formula & symmetry & case & method & result \\
\hline
PbHgLa2Si2 & Imm2 & (010) facet, 9.1 Å thick & DFT-PBEsol & density of states N(E) averaged over approximately EF ± 0.2 eV 0.428 states/eV per atom \\
RbCsSiAs2 & Ima2 & Se at the As position (8-fold site), 1/12 substitution & DFT-PBEsol & cell parameter a 6.405 Å; unit cell dimension b 14.08 Å; lattice constant c 7.397 Å; ⟨dNN⟩ (dopant site, 2-fold coordination) 2.512 Å; relative change in mean atomic volume -0.069 % \\